First-principles data

Compound, Symmetry, System, Functional, Remark, Isotropic hyperfine parameter a for ²⁷Al [MHz], ²⁷Al anisotropic hyperfine constant b (A∥ = a + 2b) [MHz]
α-Al2O3, -, "Nb substitutional on Al (Nb_Al), charge -1, spin 3/2, about C3 symmetry, nucleus: Al with 6 O at 1.81 to 1.98 Å, 3.55 Å from the atom with the most spin, mean of 3 alike", r2SCAN on HSE06 geometries, the isotropic part lacks core polarization, 7.02, 0.57
wurtzite AlN, P63mc, "O on N's site next to Si on Al's site, charge +1, spin 1/2, about Cs symmetry, nucleus: Al with 1 O at 1.82 Å and 3 N at 1.86 to 1.89 Å, 3.35 Å from the atom with the most spin, mean of 2 alike", r2SCAN on HSE06 geometries, this charge is never the stable one; the isotropic part lacks core polarization, -4.02, 0.77